{"compound": "trigonal CoPt2Cu2 intermetallic", "space_group": "P-3m1", "method": "EAM (force field)", "remark": "without LO-TO splitting", "highest Γ-point phonon frequency [cm⁻¹]": 266}
{"compound": "trigonal Zn3STe2", "space_group": "P3m1", "method": "PBEsol+D3", "mh* (harmonic average over directions) [m0]": 0.247}
{"compound": "orthorhombic YFeCo intermetallic", "space_group": "Imma", "method": "r²SCAN", "ΔHf [eV atom⁻¹]": -0.10}
{"compound": "tetragonal CoPt3Al12 intermetallic", "space_group": "P4/mmm", "system": "-1.5% biaxial strain in the (001) plane", "method": "r²SCAN", "out-of-plane strain ε⊥ for the (001) orientation [%]": 1.018}